Calculated properties

## Pt replacing one Si atom near the interface of the Si4O5N2/Si(001) stack after H addition, 3.4 Å into the Si from interface 1
r2SCAN meta-GGA results
remark: one site in one model; this method missed its lab check
Pt-H bond length (charge state 0): 1.644 Å
harmonic Pt-H stretch wavenumber (charge state 0): 1909 cm-1
anharmonic Pt-H stretch wavenumber (charge state 0): 1845 cm-1
harmonic Pt-D stretch wavenumber (charge state 0): 1354 cm-1
anharmonic Pt-D stretch wavenumber (charge state 0): 1321 cm-1

## amorphous Hf2Si2O5N2, reaction Si-O + NH3 → Si-NH2 + H-O of one molecule with one Si-O bond, at one 1.59 Å bond picked as typical, with the attacked Si bonded to 4 O, and the leaving O to 1 Si and 1 Hf at an angle of 129° to the bond, in the product
r2SCAN+rVV10 results
remark: a learned potential made the glass; other bonds change too
distance from the attacked Si to the leaving O: 3.98 Å
distance from the attacked Si to the molecule's N: 1.72 Å
distance from the molecule's N to the transferred H: 3.77 Å
distance from the leaving O to the transferred H: 0.98 Å

## wurtzite zinc(II) oxide (P6_3mc), pair made of a vacancy on the Zn sublattice and an Ag dopant on a Zn site (V_{Zn}–Ag_{Zn}), net spin 0 μB at charge -1 and 1 μB at charge -2
HISS results
remark: a lower electronic state was found; such values missed their lab check
relaxation energy (charge -1, from the geometry of charge -2): 0.73 eV
Huang Rhys factor (charge -1, from the geometry of charge -2): 19
effective phonon energy (charge -1, along the -1/-2 configuration coordinate): 33 meV
relaxation energy (charge -2, from the geometry of charge -1): 0.81 eV
Huang Rhys factor (charge -2, from the geometry of charge -1): 22
effective phonon energy (charge -2, along the -1/-2 configuration coordinate): 32 meV

## fluorine-terminated (110) face of rutile TiO2 with 5.2 bridging and 5.2 singly coordinated F per nm², etch step *TiF + HF(g) → *TiF-F + H (on 1 O) (HF splitting its H-F bond), 1.15 nm² cell
HSE06-D3(BJ)//r2SCAN+rVV10 results
remark: not checked against measurements; an adsorbed atom ends beneath the surface; other bonds change too; sensitive to the slab's thickness; the surface is metastable, as it has a lower form
energy of the same dissociation (from the separated reactants to its lowest product found, which may be bonded otherwise than in the equation): 0.33 eV

## the gas-phase abstraction Rh(EtCp)(cod) + H → Rh(cyclo[C(CHCH3)CHCHCHCH])(cod) + H2, cod: 1,5-cyclooctadiene
transition-state theory with Eckart tunneling on PW6B95-D3(BJ)//ωB97X-D3(BJ) results
remark: not checked against measurements
log10 of the rate constant in cm³ molecule⁻¹ s⁻¹ (100 °C, high-pressure limit): -11.6
log10 of the rate constant in cm³ molecule⁻¹ s⁻¹ (200 °C, high-pressure limit): -11.4
log10 of the rate constant in cm³ molecule⁻¹ s⁻¹ (300 °C, high-pressure limit): -11.3
log10 of the rate constant in cm³ molecule⁻¹ s⁻¹ (400 °C, high-pressure limit): -11.1

## clean (100) surface of MgO, Ti atom (in Cl3Ti; bonded to 3 Cl, and to 2 O of the surface) of the adsorbed product of the step TiCl4 → TiCl3* + Cl*, coverage 0.71 per nm²
PBEsol ΔSCF on r2SCAN+rVV10 geometries results
remark: its lab check passed, but had no case like this; its calibration, in a metal, may not carry over; the product may have lower forms; less sure, as electrons probably drifted into a level that the hole pulls down; less sure for a transition metal in a compound
core-level Ti 2p3/2 binding energy (from the vacuum level of the adsorbate-free surface, calibrated to one measured line): 461.33 eV

## Cu_Sc substitutional defect at the Al3Sc(111)/Ru(0001) coincidence-lattice interface, one solute atom per 0.87 nm², matched at 3:13 surface cells, rotated by 16.1°, Ru strained by 2.7% and 2.7%
r2SCAN meta-GGA results
remark: not checked against measurements; an idealized interface, with no sites tried inside the Ru
segregation energy from a substitutional site in bulk Al3Sc (negative if bound) (most stable site): -1.50 eV

## hafnon (hafnium orthosilicate), vanadium dopant on a Hf site, charge 0, spin 1/2, about D2d symmetry, nucleus: O with 1 Si at 1.63 Å and 2 Hf at 2.12 to 2.26 Å, 4.33 Å from the atom with the most spin, mean of 8 alike
DD-PBE0 on HSE06 geometries results
isotropic ¹⁷O hyperfine coupling a: -0.20 MHz
axial ¹⁷O hyperfine coupling b (A∥ = a + 2b): -0.19 MHz
net spin on the atom (in its Voronoi cell): 0.000 electrons